DFT results

| compound | space group | system | method | electronic density of states near the Fermi level (within about 0.4 eV) [states/eV per atom] |
|---|---|---|---|---|
| Y2Pt4Ga3Si | C222 | In-for-Ga substitution (4-fold site), sublattice concentration 1/9 | r²SCAN+SOC | 0.403 |